Calculated properties

α-cristobalite SiO<sub>2</sub>(101) surface with 4.9 single silanol groups per nm², band of the symmetric C-H stretch of CH3 bonded to Si (3 modes per cell) at the reacting site before the step O-SiMe3* + Sn(NMe2)4 → O-Sn(NMe2)3* + SiMe3(NMe2) (earlier: SiMe3(NMe2) binds at O-H and loses NMe2 as HNMe2), 1.6 nm² surface cell | DFT (PBEsol) (remark: such values missed their lab check in r2SCAN+rVV10) | intensity-weighted band centre (harmonic) 2945 cm-1
otherwise H-terminated Si(111), band of the antisymmetric Si-H stretch of SiH3 bonded to Si (one mode per cell) at the reacting site after the step Si2H6(g) → Si2H5* + H* (at two neighbouring top atoms (bare Si and bare Si)), 1.2 nm² surface cell | r2SCAN+rVV10 (remark: the product may have lower forms) | harm. freq. 2224 cm-1 | anharmonic vibrational frequency in the Morse approximation 2147 cm-1 | harmonic wavenumber after deuteration (H → D) 1607 cm-1
2H-WSe<sub>2</sub>, (O<sub>Se</sub>–V<sub>W</sub>) defect complex, 2H polytype, at the measured lattice, charge -3, Cs symmetry, local vibrational mode: the highest of 4 | DFT (PBEsol) | harm. freq. 595 cm-1
bare Ir(111), band of the antisymmetric Si-C stretch of CH3 bonded to Si (mixed with the rock of CH3 bonded to Si; one mode per cell) at the reacting site after the step SiMe3* → SiMe2* + Me* (earlier: SiMe3(NMe2) dissociates at its bond to NMe2), 1.0 nm² cell | r2SCAN+rVV10 (remark: such values missed their lab check in r2SCAN+rVV10; the product may have lower forms) | harm. freq. 660 cm-1 | harmonic wavenumber after deuteration (H → D) 522 cm-1
4H-SiC, (C<sub>Si</sub>–V<sub>Si</sub>) defect complex, 4H polytype, charge -2, Cs symmetry, local vibrational mode: the highest of 4 found about its light atoms, mostly of atoms other than the defect's C, in a phonon gap | PBEsol at r2SCAN's lattice (remark: its lab check passed, but had no case like this; the ground state's spin is unsure; further local modes may be missing) | harm. freq. 711 cm-1
bare ZnO(10-10) in the wurtzite structure, band of the Zn-O stretch of O bonded to Hf and three Zn (mixed with the motion of the slab's own bonds; one mode per cell) at the reacting site after the step HfCl4 → HfCl3* + Cl*, 1.3 nm² surface cell | r2SCAN+rVV10 (remark: such values missed their lab check in r2SCAN+rVV10; the product may have lower forms; less sure, as it couples to atoms that were held) | harm. freq. 449 cm-1
monoclinic HfO<sub>2</sub>, (Ca<sub>Hf</sub>–S<sub>O</sub>) defect complex, charge +4, at a 3-fold site of O, C1 symmetry, local vibrational mode: the 2nd highest of 3 | DFT (r2SCAN) (remark: its lab check passed, but had no case like this; the structure may be metastable in r2SCAN) | harm. freq. 876 cm-1 | ω<sub>harm</sub> (³²S → ³⁴S at the defect S atom) 870 cm-1
zincblende GaAs, (Be<sub>Ga</sub>–V<sub>Ga</sub>) defect complex, charge -1, Cs symmetry, local vibrational mode: the 2nd highest of 3 | RPBE at r2SCAN's lattice (remark: the ground state's spin is unsure) | harmonic vibrational frequency (64-site supercell, single k-point) 397 cm-1
cubic diamond (C), (S<sub>C</sub>–H<sub>i</sub>) defect complex, charge -1, Cs symmetry, local vibrational mode: the 3rd highest of 3, a bend or wag of H across its bond to S | RPBE at r2SCAN's lattice | harm. freq. 1691 cm-1
Ru(0001) (clean), band of the antisymmetric stretch of H bonded to Ru and Si (mixed with the bend of SiH bonded to three Ru; symmetric stretch of H bonded to Ru and Si; one mode per cell) at the reacting site before the step SiH3* → SiH2* + H* (earlier: SiH4 dissociates at its bond to H), 1.0 nm² surface cell | DFT (PBEsol) (remark: such values missed their lab check in r2SCAN+rVV10; other bonds also changed, which the equation doesn't show) | harm. freq. 655 cm-1
a-InGaZnO<sub>4</sub> (6.9 OH/nm²), band of the Si-O stretch of O bonded to Ga and Si (mixed with the Si-O stretch of OH bonded to Si; one mode per cell) at the reacting site after the step O-Si(SiCl3)Cl2* + H2O → O-Si(SiCl3)Cl(OH)* + HCl (earlier: Si2Cl6 binds at O-H and loses Cl as HCl; SiCl3 = trichlorosilyl), 1.2 nm² surface cell | rev-vdW-DF2 (remark: such values missed their lab check in r2SCAN+rVV10; one small patch, and a learned potential made the glass; the product may have lower forms) | harm. freq. 1011 cm-1
zincblende ZnTe, (H<sub>i</sub>–H<sub>i</sub>) defect complex, charge 0, nearly D2d symmetry, local vibrational mode: the 2nd highest of 4, mainly a rattling of the whole H2 molecule, 2-fold degenerate | PBEsol at r2SCAN's lattice | harmonic vibrational frequency (64-site supercell, single k-point) 546 cm-1
cubic Y<sub>2</sub>O<sub>3</sub> in Ia-3, (Zr<sub>Y</sub>–H<sub>i</sub>) defect complex, charge 0, C1 symmetry, local vibrational mode: the 3rd highest of 3 | DFT (r2SCAN) | harm. freq. 939 cm-1 | harmonic frequency with the defect's H replaced by D 694 cm-1
sinoite (Si<sub>2</sub>N<sub>2</sub>O), (Al<sub>Si</sub>–Al<sub>Si</sub>) defect complex, charge 0, C1 symmetry, local vibrational mode: the 2nd highest of 2, mainly a stretch of N-Al, in a phonon gap | PBEsol at r2SCAN's lattice (remark: its lab check passed, but had no case like this; may lie within the host's longitudinal optical band) | harm. freq. 815 cm-1
one-third dissociated H<sub>2</sub>S monolayer on zinc-blende ZnS(110) (one molecule per surface Zn, fragments SH and H), band of the scissor of SH2 bonded to Zn (3 modes per cell) at the reacting site before the step S-H* + HfCl4 → S-HfCl3* + HCl, 1.2 nm² surface cell | r2SCAN+rVV10 | intensity-weighted band centre (harmonic) 1160 cm-1 | harmonic wavenumber after deuteration (H → D) 832 cm-1
(0001)-oriented β-Si<sub>3</sub>N<sub>4</sub> with 6.0 NH<sub>2</sub> and 6.0 NH surface species per nm², band of the bend of NH bonded to two Si (mixed with the antisymmetric Si-N stretch of NH bonded to two Si; the 2nd highest in wavenumber of 3 such; one mode per cell) at the reacting site after the step N-HfCl3* + NH3 → N-HfCl2(NH2)* + HCl (earlier: HfCl4 binds at N-H and loses Cl as HCl), 1.5 nm² surface cell | rev-vdW-DF2 (remark: such values missed their lab check in r2SCAN+rVV10; the product may have lower forms) | harm. freq. 1122 cm-1